Calculated properties

crystal; symmetry; system; functional; remark; result
initially bare Pd(111), after adsorbing 1.3 Br per nm²; -; 0.79 nm² cell; rev-vdW-DF2//r2SCAN+rVV10; "its electronic state is in doubt; r2SCAN+rVV10 missed its lab check on level shifts; r2SCAN+rVV10's magnetism here may be an artefact"; "surface work function 5.41 eV; change in surface work function compared with the surface before modification -0.09 eV"
tetragonal Al3Zr; I4/mmm; freestanding NW (wire axis ∥ [110], D = 0.48 nm), D0₂₃ structure, 6 atoms per repeat unit, composition Al4Zr2; r2SCAN; "this method missed its lab check on elements' work functions; magnetic here, unlike the bulk, perhaps spuriously"; Φ 3.95 eV
adlayer of CuCp on Al/Cu-terminated θ-CuAl2(101); -; A = 1.41 nm²; rev-vdW-DF2; "at best metastable in rev-vdW-DF2; lies above a mixture of thinner and denser layers in rev-vdW-DF2"; "work function at a coverage of 2.1 per nm² 4.12 eV; average Bader charge per adsorbate at a coverage of 2.1 nm⁻² -1.34 e"